First-principles data

## monoclinic TaSn$_{2}$S$_{5}$Se (#8), freestanding sheet, N = 2 layers
PBE+D3(BJ) results
mean nearest-neighbour distance: 2.494 Å
vertical height h between the lowest and highest atoms: 8.899 Å
average layer-to-layer distance: 5.849 Å